[RPBE//r2SCAN+rVV10] α-cristobalite SiO2(101) with 4.9 single silanols per nm², etch step (*O)3TiF + HCl(g) → (*O)2TiClF···*OH (HCl adding across the Ti-O back bond; Ti in place of the reacting Si atom), 1.63 nm² cell (remark: not checked against measurements): adsorption energy of the pre-reaction complex (negative if exothermic) = -0.14 eV, ΔE (separated reactants → product) = 0.14 eV, ΔE_rxn (separated reactants → product, best site found) = -0.23 eV
[r²SCAN] rutile SnO2 [P42/mnm], Sb on Sn's site next to a vacancy of Sn, charge -3, atom: Sb with 6 O at 1.89 to 2.07 Å, part of the defect: ground-state q_Bader(Sb) = 3.06 e
[HISS] F at an interstitial site in amorphous In-Ga-Zn oxide (In:Ga:Zn = 1:2:1 at. ratio), fluoride site at q = -1, bond lengths F–Ga 2.10 Å, F–In 2.23 and 2.26 Å, Fermi level at the CBM, relative to ½F2 (remark: a learned potential made the glass; not checked against measurements; one site in one model): E_form, charge state -1 = -3.80 eV
[GGA-PBEsol] wurtzite AlN with Ca on 8.33% of the cation sites and V on 4.17% of the cation sites, stress-free, one quasi-random Al42Ca4V2N48 cell (remark: the same calculation in r2SCAN+rVV10 missed its lab check): k_t^2 = 9.0 %
[HSE] N replacing O, plus added H, near the interface of an amorphous HfO2 layer on amorphous InGaZn4O7, a-InGaZn4O7 side of interface 1, d = 6.7 Å (remark: one site in one model; includes a wider rearrangement of the stack; the passivant doesn't stay bonded at the defect; its depth differs with its charge; not checked against measurements): energy released on binding a free H atom, with the defect in charge state +3 both before and after = 4.10 eV, energy released on binding a free H atom, with the defect in charge state +2 both before and after = 3.84 eV, dissociation energy for release of a free H atom, E_F = E_VBM of a-InGaZn4O7 = 5.30 eV, E_bind of H (isolated-atom reference, positive = stable against loss of the atom), E_F at mid-gap of amorphous InGaZn4O7 = 4.10 eV
[optB88-vdW//rev-vdW-DF2] NiSi (nickel monosilicide) [No. 62], (101) surface, outer planes as cut: Ni/Ni/Ni/Ni at depths of 0.0/0.1/1.4/1.5 Å, axes: 5.2 × 3.4 × 5.6 Å (remark: not checked against measurements): WF = 4.34 eV; vs experimental value: NiSi (Pnma): work function = 4.82 eV
[ωB97X-D3(BJ)] gaseous GaClBr, name: bromochlorogallium: distance between the gallium and chlorine atoms = 2.153 Å, distance between the gallium and bromine atoms = 2.298 Å, ∠Br–Ga–Cl = 118 deg
[BEEF-vdW on rev-vdW-DF2 geometries] bare anatase TiO2(101), ordered monolayer of the phosphonic acid C18H39O3P (R-PO(OH)2 → RPO3H* + H*, R = octadecyl, H* on a surface anion) (remark: not checked against measurements; a small difference, which magnifies errors): ΔE per added molecule (2.58 → 3.45 molecules/nm², ΔE < 0 favorable) = -2.7 eV
[HSE] diamond cubic silicon [No. 227], S–Cl defect pair (S(Si)–Cl(i)), charge 0, spin 1/2, about Cs symmetry, nucleus: Si with 4 Si at 2.35 to 2.36 Å, 5.57 Å from the atom with the most spin (remark: the isotropic part lacks core polarization): smallest-magnitude principal value of the ²⁹Si hyperfine tensor = -37.3 MHz, ²⁹Si principal hyperfine coupling constant (intermediate in magnitude) = -38.0 MHz, largest-magnitude principal component of A(²⁹Si) = -43.7 MHz
[scalar-relativistic MP2] an isolated pair of neutral Sc and Re atoms, lowest electronic state found, spin-unrestricted (remark: less sure, as one determinant describes the pair poorly; unlike r2SCAN's): N↑ − N↓ at 1.8 Å separation = 0.00
[optB88-vdW//rev-vdW-DF2] the reaction Ti(NH3)Br2* → Ti(NH2)Br2* + H* on N/Ti-terminated TiN(100) (remark: the same calculation in rev-vdW-DF2 missed its lab check): transition-state energy relative to the adsorbed reactant = 0.66 eV
[ωB97M-V//ωB97X-D3(BJ)] gaseous hfac, name: the neutral radical of the hexafluoroacetylacetonato ligand: contribution of oxygen 2p atomic orbitals to the molecular orbital that loses an electron on vertical ionization = 73 %, contribution of carbon 2p atomic orbitals to the molecular orbital that loses an electron on vertical ionization = 14 %, contribution of fluorine 2p atomic orbitals to the molecular orbital that loses an electron on vertical ionization = 6 %, contribution of carbon 2s atomic orbitals to the molecular orbital that loses an electron on vertical ionization = 4 %, r_rms (ionized orbital, vertical ionization) = 1.6 Å
[RPBE on rev-vdW-DF2 geometries] one Sc atom on free-standing pristine monolayer 1H-NbS2 (remark: the same calculation in r2SCAN+rVV10 missed its lab check): E_ads at the most favorable site, referenced to the isolated atom, positive for binding = 6.15 eV, transition-state energy for penetration relative to the free atom = -2.56 eV
[r2SCAN+rVV10] Ru(0001) with its terrace covered by 1.0 F per nm², etch step *RuO3 + *F → RuO3F(g) (the Ru is an adatom, and takes F from the terrace), 1.01 nm^2 surface supercell (remark: not checked against measurements; other bonds change too; the open-shell product is less sure): reaction energy to the separated products = 6.06 eV
[r2SCAN+rVV10] germanium-doped tetragonal-phase ZrO2 (P42/nmc), doping level 6.25% of cation sites, in-plane lattice fixed to the polar phase's (001) plane at -2% biaxial strain, most stable orientation of this phase, one Zr30Ge2O64 special quasirandom structure: crystallographic density = 6.176 g cm⁻³, effective polar phonon wavenumber = 255 1/cm
[HSE06 on r2SCAN+rVV10 geometries] wurtzite ZnO with 66.7% Mg on the cation sublattice, (0001) film, -2% biaxial strain, one Mg32Zn16O48 SQS (remark: this method missed its lab check): computed bandgap energy (counting any defect levels) = 4.20 eV
[DD-PBE0 on HSE06 geometries] cubic gallium(III) arsenide, O–vacancy defect pair (O(As)–v(Ga)), charge -1, spin 1/2, about Cs symmetry, nucleus: As with 3 Ga at 2.43 to 2.47 Å, with the most spin, mean of 2 alike (remark: the isotropic part lacks core polarization): isotropic hyperfine coupling to arsenic-75 = 331 MHz, ⁷⁵As anisotropic hyperfine constant b (A∥ = a + 2b) = 76.2 MHz
[r2SCAN with HSE06 band edges] hexagonal gallium(III) nitride, B interstitial (B(i)) (remark: a lower state may be missing; a charge may not be stable; a further charge may be stable): highest stable defect charge state = 3 e, lowest stable charge state = -1 e
[LAK with a full core hole on r2SCAN geometries] amorphous multicomponent oxide with In, Ga and Zn cations in a mole ratio of 2:1:2, O atom (neighbours In at 2.07 Å (which has 5 O), Zn at 2.08 Å (4 O), In at 2.11 Å (6 O), In at 2.18 Å (6 O)), pristine, quenched model 4, 1 eV broadening, energies calibrated against the measured ZnO peak (remark: not checked against measurements; a learned potential made the glass): σ_peak (O K-edge absorption, 1st of 2 peaks) = 0.96 Mb, O K-edge XAS intensity at the top of peak 2 of 2 (as a cross section) = 0.89 Mb
[CCSD(T)//ωB97X-D3(BJ)] dipolar dissociation (DD) channel e⁻ + Mo(O)HCl → H⁻ + [MoOCl]⁺ + e⁻ (gas phase) (remark: not checked against measurements; some of this molecule's thresholds have a large triples correction): 0 K thermochemical limit for the reaction = 10.52 eV
[ωB97M-V//ωB97X-D3(BJ)] gaseous Mo(OH)2⁺, cation of: dihydroxomolybdenum: multiplicity of the electronic ground state = 4
[rev-vdW-DF2] Al(CH3)2Cp adsorbed on Al/Co-terminated CoAl(110) (remark: this method missed its lab check on binding energies; some starts fell apart, so it may be short-lived): G_ads (harmonic), 10 Pa, 200 °C = -0.37 eV, G_ads (harmonic), 10 Pa, 300 °C = -0.04 eV, G_ads (harmonic), 10 Pa, 400 °C = 0.30 eV
[RPBE-D3//r2SCAN+rVV10] XeF2 adsorbed on bare amorphous InGaZnO4, coverage 0.86 per nm², intact (remark: not checked against measurements; one small patch, and a learned potential made the glass; at best metastable, as a reacted form is lower in r2SCAN+rVV10): energy of adsorption, negative when adsorption is favorable = -0.50 eV
[DFT-LDA] wurtzite GaN with 16.7% Y on the cation sublattice, (0001) film, 0% biaxial strain, Ga40Y8N48 SQS cell, homogeneous polarization switching via the h-BN-like structure (remark: the same calculation in r2SCAN+rVV10 missed its lab check; real films switch at far lower fields): forward-switching intrinsic E_c, from the steepest gradient of the energy–polarization path = 36.8 MV/cm, intrinsic coercive field from max. dE/dP along the path, backward switching = 37.1 MV/cm
[r²SCAN] TiSi2 (titanium disilicide) [No. 70], Ga diffusing by the vacancy mechanism, on the Si sublattice, in a pair with one Si vacancy, cell setting with a < b < c: Bader atomic charge of gallium in the transition-state configuration = -0.43 e, μ(Ga) at the transition state = 0.0 μ_B, transition-state relaxation volume = 6.4 Å3, minimum Ga-Si distance at the transition state = 2.53 Å, minimum Ga-Ti distance at the transition state = 2.56 Å
[LC-ωPBE-D3(BJ)/SMD//B3LYP-D4] the aqueous cleavage of the Si-O bond of SiF2-O in the ring SiF2O(SiH2O) (a cluster model of strained SiO2) by HF2⁻, 3 further explicit waters, etchant at 1 mol/L, associative path (remark: this method missed its lab check; no saddle was found, so a constrained structure stands in for it): relative Gibbs energy of TS1 (Si-O formation, 25 °C, separated reactants taken as zero) = 32.7 kJ mol⁻¹
[ωB97M-V//ωB97X-D3(BJ)] the gas-phase ion-pair formation e⁻ + TiF4(NCMe) → TiF4⁻ + MeCN⁺ + e⁻, NCMe: acetonitrile (remark: not checked against measurements): 0 K thermochemical limit for the reaction = 10.62 eV
[r²SCAN] ScAu2 [No. 139], geometry optimized at the r²SCAN level: mean Fermi velocity v_F = 7.06 ×10⁵ m/s
[DD-RSH-CAM] alpha-gallia [No. 167], Pd replacing Ga (Pd(Ga)) (remark: less sure for a partly filled d or f shell; the host's gap may be too wide): trap level E_t − E_v (1+/0) = 3.26 eV, trap depth E_c − E_t (1+/0) = 2.65 eV, trap level E_t − E_v (0/1-) = 3.60 eV, trap depth E_c − E_t (0/1-) = 2.31 eV
[r2SCAN ΔSCF] monoclinic HfO2(010) between TiN(001) electrodes, O atom (bonded to 4 Hf at 2.18 to 2.65 Å; 2.1 Å from the defect's centre; 3.8 Å into the monoclinic HfO2(010) from the electrode's outer plane) at interstitial H (1.7 Å into the monoclinic HfO2(010) from the electrode's outer plane) in a stack (remark: atoms' shifts narrowly missed their lab check; one small model of the interface; the stack has a lower, rebuilt form; includes a wider rearrangement of the stack; atoms move off their sites): O 1s core-level shift (CLS) referenced to the same atom in the defect-free cell = -0.93 eV
[PBE0-D3(BJ)] gas-phase reaction SrEt2 → SrHEt + C2H4 (remark: not checked against measurements): 298 K reaction enthalpy = 103.3 kJ mol⁻¹, entropy of reaction, ΔS_rxn (T = 298 K, P = 1 bar) = 148 J/(mol K)
[r2SCAN+rVV10 with HSE06 band edges] 2H-MoTe2 [P63/mmc], Ti on Mo's site (remark: less sure for a partly filled d or f shell; this method missed its lab check): trap level E_t − E_v (0/1-) = 0.43 eV, trap depth E_c − E_t (0/1-) = 0.76 eV, trap level E_t − E_v (1-/2-) = 0.73 eV, trap depth E_c − E_t (1-/2-) = 0.46 eV